{"formula": "BiRu3O6", "sg": "R3, no. 146", "xc": "PBEsol", "density of states within about 0.4 eV of the Fermi level [states/eV per atom]": 0.645}
{"formula": "Zr5Sn4", "sg": "P63/mcm, no. 193", "xc": "HSE06", "density of states within about 0.4 eV of the Fermi level [states/eV per atom]": 0.447}
{"formula": "Ca3CrN3", "sg": "Cmcm", "xc": "r2SCAN", "density of states within about 0.4 eV of the Fermi level [states/eV per atom]": 0.134, "spin polarisation near the Fermi level [%]": 64.41, "largest spin moment on one atom [μB]": 0.779}
{"formula": "Ti6Al2N", "sg": "Fm-3m, no. 225", "case": "Zr_{Ti}, 1 of 24 replaced", "xc": "r2SCAN", "remark": "doubtful: the cells may differ in a second way, such as a distortion that only some of them made, so their differences needn't come from the stated change", "density of states within about 0.4 eV of the Fermi level [states/eV per atom]": 0.935}
{"formula": "La2Ir2RhHg", "sg": "C2/m, no. 12", "xc": "HSE06", "density of states within about 0.4 eV of the Fermi level [states/eV per atom]": 0.530, "energy of mixing from La2Rh3Hg and La2Ir3Hg in the R-3m structure [meV/atom]": -0.403}
{"formula": "Ti4C3Bi", "sg": "P63/mmc, no. 194", "case": "Hf_{Ti} (6-fold site), with 12.5% hafnium", "xc": "HSE06", "density of states within about 0.4 eV of the Fermi level [states/eV per atom]": 0.379}
{"formula": "VNi2Si3", "sg": "P-4m2, no. 115", "xc": "optB88-vdW", "density of states within about 0.4 eV of the Fermi level [states/eV per atom]": 0.635}
{"formula": "WMo7", "sg": "P4/mmm", "case": "neutral Mo vacancy (site 1 of 4), 32-atom cell", "xc": "HSE06", "remark": "doubtful", "density of states within about 0.4 eV of the Fermi level [states/eV per atom]": 0.456}
{"formula": "Zr2AuZn", "sg": "P4/mmm, no. 123", "case": "neutral Au_{Zn}, simulation box of 32 atoms", "xc": "r2SCAN", "density of states within about 0.4 eV of the Fermi level [states/eV per atom]": 0.944}
{"formula": "TaNb2Rh3", "sg": "P4/mmm, no. 123", "xc": "HSEsol", "density of states within about 0.4 eV of the Fermi level [states/eV per atom]": 0.632}
{"formula": "Ca2HfZrSb4", "sg": "P2/m, no. 10", "case": "Se_{Sb} (next to 3 Ca, 1 Hf and 2 Zr), 1 of 16 replaced", "xc": "r2SCAN+SOC", "density of states within about 0.4 eV of the Fermi level [states/eV per atom]": 0.246}
{"formula": "Pt", "sg": "I4/mmm, no. 139", "case": "Lu_{Pt}, 1 of 36 replaced", "xc": "r2SCAN", "density of states within about 0.4 eV of the Fermi level [states/eV per atom]": 1.328}
{"formula": "BaCaIrGa", "sg": "R3m", "case": "neutral Ga-on-Ir antisite, 28-atom cell", "xc": "SCAN+rVV10", "density of states within about 0.4 eV of the Fermi level [states/eV per atom]": 0.749}
{"formula": "BaLaO", "sg": "P4/nmm", "case": "Se substituting for O, 1 in 8", "xc": "r2SCAN+rVV10", "remark": "doubtful: a reported test of magnetic order or of stability may not show what is said of it", "density of states within about 0.4 eV of the Fermi level [states/eV per atom]": 0.998}
{"formula": "CoGa4Al", "sg": "I4/mcm, no. 140", "case": "Zn_{Al}, 1 of 4 replaced", "xc": "HISS", "density of states within about 0.4 eV of the Fermi level [states/eV per atom]": 0.310}
{"formula": "Sn7GeSi6", "sg": "R3m, no. 160", "case": "Pb_{Sn} (site 6 of 7), 1 of 21 replaced", "xc": "AM05", "density of states within about 0.4 eV of the Fermi level [states/eV per atom]": 0.176}